First-principles data

PBE+D3(BJ) predicts that cubic HfSe$_2$ (hafnium selenide) (space group Pa$\bar{3}$) has a shear modulus (Hill average) of 32.29 GPa, a Young's modulus (Hill average) of 86.61 GPa and an energy relative to the octahedral (1T) structure of 291.2 meV/atom.

PBEsol gives cubic Na$_3$BiSe$_4$ (sodium bismuth selenide) (space group I$\bar{4}$3m) a shear modulus (Hill average) of 3.77 GPa, a Young's modulus (Hill average) of 10.68 GPa, an elastic constant C11 of 32.03 GPa, an elastic constant C12 of 15.95 GPa, an elastic constant C44 of 2.15 GPa and a longitudinal speed of sound in a polycrystal of 2.341 km/s.